1. K3FeO4 (space group Pnma), (001) surface, ending in K2O over O: r2SCAN+U magnetization integrated within the sphere around each topmost Fe atom 2.33 μ_B
2. LuV2O6 (space group P-1), (001) surface, ending in O over O and V: r2SCAN+U magnetization integrated within the sphere around each topmost V atom 0.03 μ_B
3. ferrous hydroxychloride (space group C2/m), (110) facet, outermost layer half a layer of Fe, subsurface H: r2SCAN+U magnetization integrated within the sphere around each topmost Fe atom 3.30 μ_B
4. MnFe4Si3 (space group Amm2), (010) surface, ending in 2 Si over 2 Fe: r²SCAN magnetization integrated within the sphere around each topmost Fe atom 2.34 μ_B, magnetization integrated within the sphere around each topmost Mn atom 3.25 μ_B
5. hexagonal perovskite Ru2LaBa3O9, (10-10) facet, outermost layer half a layer of Ba2La2, subsurface O: r²SCAN magnetization integrated within the sphere around each topmost Ru atom 1.27 μ_B
6. rutile-type nickel fluoride, (100) facet, outermost layer F, subsurface Ni: r2SCAN+U magnetization integrated within the sphere around each topmost Ni atom 1.72 μ_B
7. CrSO4F (space group C2/c), (11-1) facet, outermost layer O, subsurface S, O and 2 O: r2SCAN+U magnetization integrated within the sphere around each topmost Cr atom 2.38 μ_B
8. Cu2UO10P2 (space group C2/m), (100) facet, outermost layer half a layer of Cu, subsurface 2 O: r²SCAN magnetization integrated within the sphere around each topmost Cu atom 0.64 μ_B
9. Mn2SiP4O14 (space group C2/c), (001) facet, outermost layer O, subsurface O and P: r2SCAN+U magnetization integrated within the sphere around each topmost Mn atom 4.14 μ_B
10. CeIr2Si (space group I41/amd), (001) surface, ending in Ir over Ce: r²SCAN magnetization integrated within the sphere around each topmost Ce atom 0.83 μ_B
11. NiBiTeO6 (space group P-31c), (10-10) facet, outermost layer Ni (out of NiTe), subsurface 2 O, 2 O, Te (out of NiTe) and Bi2O4: r²SCAN magnetization integrated within the sphere around each topmost Ni atom 0.80 μ_B
12. Fe2MnB4 (space group Immm), (001) facet, outermost layer Fe, subsurface B: r²SCAN magnetization integrated within the sphere around each topmost Fe atom 2.26 μ_B, magnetization integrated within the sphere around each topmost Mn atom 2.38 μ_B
13. Fe3Ge4 (space group C2/m), (010) surface, ending in Fe3Ge4 over Fe3Ge4: r²SCAN magnetization integrated within the sphere around each topmost Fe atom 2.69 μ_B
14. CaCuO2 (space group P4/mmm), (001) surface, ending in half a plane of CuO2 over Ca: r²SCAN magnetization integrated within the sphere around each topmost Cu atom 0.43 μ_B
15. VTaO4 (space group C2/m), (010) facet, outermost layer VTaO4, subsurface VTaO4: r2SCAN+U magnetization integrated within the sphere around each topmost V atom 1.46 μ_B
16. V2FePt3 (space group Cmmm), (131) surface, ending in V2FePt3 over V2FePt3: r²SCAN magnetization integrated within the sphere around each topmost V atom 2.02 μ_B, magnetization integrated within the sphere around each topmost Fe atom 3.21 μ_B